{"formula": "Si-I", "case": "Y interstitial defect, net spin 2 μB at charge +1 and 3 μB at charge 0", "xc": "DFT (r2SCAN)", "remark": "the spin is unsure; such values missed their lab check", "lattice relaxation energy in charge state +1, starting from the relaxed structure of charge state 0 [eV]": 0.05, "Huang–Rhys factor in charge state +1, starting from the geometry of charge state 0": 1.8, "accepting-mode phonon energy ħΩ for charge state +1, along the +1/0 configuration coordinate [meV]": 28, "lattice relaxation energy in charge state 0, starting from the relaxed structure of charge state +1 [eV]": 0.04, "Huang–Rhys factor in charge state 0, starting from the geometry of charge state +1": 1.6, "accepting-mode phonon energy ħΩ for charge state 0, along the +1/0 configuration coordinate [meV]": 26}
{"formula": "baddeleyite-type HfO₂", "case": "C-on-O substitution, on the O site with 4 Hf neighbours at a mean 2.20 Å, net spin 0 μB at charge 0 and 1 μB at charge -1", "xc": "hybrid DFT (HSE06)", "remark": "one charge is never the lowest (negative U); a lower electronic state was found; from an extrapolated curve; such values missed their lab check", "lattice relaxation energy in charge state -1, starting from the relaxed structure of charge state 0 [eV]": 3.47}
{"formula": "low quartz (SiO₂)", "case": "S-on-O substitution, net spin 1 μB at charge +1 and 0 μB at charge 0", "xc": "HISS", "remark": "such values missed their lab check", "lattice relaxation energy in charge state +1, starting from the relaxed structure of charge state 0 [eV]": 1.12, "Huang–Rhys factor in charge state +1, starting from the geometry of charge state 0": 21, "accepting-mode phonon energy ħΩ for charge state +1, along the +1/0 configuration coordinate [meV]": 44, "lattice relaxation energy in charge state 0, starting from the relaxed structure of charge state +1 [eV]": 1.17, "Huang–Rhys factor in charge state 0, starting from the geometry of charge state +1": 20, "accepting-mode phonon energy ħΩ for charge state 0, along the +1/0 configuration coordinate [meV]": 49}
{"formula": "β-Si₃N₄", "case": "Si-on-N antisite, on the N site with 3 Si neighbours at a mean 1.73 Å, net spin 1 μB at charge +2 and 0 μB at charge +1", "xc": "DFT (r2SCAN)", "remark": "one charge would lose its carrier to a band; from an extrapolated curve; such values missed their lab check", "lattice relaxation energy in charge state +2, starting from the relaxed structure of charge state +1 [eV]": 0.59, "Huang–Rhys factor in charge state +2, starting from the geometry of charge state +1": 8.6}
{"formula": "3C-SiC", "sg": "F4̄3m", "case": "Ni-on-Si substitution, net spin 0 μB at charge +2 and 1 μB at charge +1", "xc": "hybrid DFT (HSE06)", "remark": "such values missed their lab check", "lattice relaxation energy in charge state +2, starting from the relaxed structure of charge state +1 [eV]": 0.24, "Huang–Rhys factor in charge state +2, starting from the geometry of charge state +1": 3.9, "accepting-mode phonon energy ħΩ for charge state +2, along the +2/+1 configuration coordinate [meV]": 51, "lattice relaxation energy in charge state +1, starting from the relaxed structure of charge state +2 [eV]": 0.26, "Huang–Rhys factor in charge state +1, starting from the geometry of charge state +2": 4.0, "accepting-mode phonon energy ħΩ for charge state +1, along the +2/+1 configuration coordinate [meV]": 54}
{"formula": "alpha-Al₂O₃", "sg": "R3̄c", "case": "H interstitial defect, net spin 1 μB at charge 0 and 0 μB at charge -1", "xc": "HISS", "remark": "one charge is never the lowest (negative U); such values missed their lab check", "lattice relaxation energy in charge state 0, starting from the relaxed structure of charge state -1 [eV]": 2.73, "Huang–Rhys factor in charge state 0, starting from the geometry of charge state -1": 47, "accepting-mode phonon energy ħΩ for charge state 0, along the 0/-1 configuration coordinate [meV]": 54, "lattice relaxation energy in charge state -1, starting from the relaxed structure of charge state 0 [eV]": 2.64, "Huang–Rhys factor in charge state -1, starting from the geometry of charge state 0": 45, "accepting-mode phonon energy ħΩ for charge state -1, along the 0/-1 configuration coordinate [meV]": 55}